r2SCAN predicts that the (10-11) face of C14 ErMg2 (terminated by 2 Mg over Mg and, on the other side, terminated by Er over ErMg) has an average surface energy of 1.05 J m⁻² and a mean tensile surface stress averaged over in-plane directions of 0.4 N/m.
HSE06 predicts that Se on B's site in AgBSe2 [I-42d] has a (2-/3-) triple acceptor level above the valence band of 1.96 eV and a (2-/3-) triple acceptor level below the conduction band of 0.66 eV.
r2SCAN+rVV10 predicts that the (001) face of monoclinic Ba2VS4 (barium vanadium sulfide) [P21/m] (terminated by Ba over S) has an electron work function of 2.77 eV.
r2SCAN+rVV10 with HSE06 band edges predicts that a Se_Sb center in monoclinic ScSbSe3 [P21/m] (in the growth that favours it most) has a defect formation enthalpy with the Fermi energy at midgap of -0.31 eV.